Computed values

Crystal & Method & m* (hole polaron) [m₀] \\
\hline
M-fergusonite dysprosium orthotantalate & r²SCAN & 7.1 \\